DFT results

With r²SCAN+rVV10, we obtain for the reaction OH* + OctPO3H2 → C8H18O3P* + H2O (with further changes of bonds; OctPO3H2 = octylphosphonic acid) on a-HfO$_{2}$ with a surface OH coverage of 6.7 per nm² (supercell area of 2.39 nm²) (remark: not checked against measurements; one patch of a glass that a learned potential made; the gaseous product is hardly bound there) a reaction energy from the separated reactants to the adsorbed products of -2.33 eV.